Simulation summary

At the MS-PBEl level, tetragonal Mo5VTa2 [I4/mmm] shows a mean density of states in a window of roughly ±0.2 eV centred on E_F of 0.524 states/eV per atom.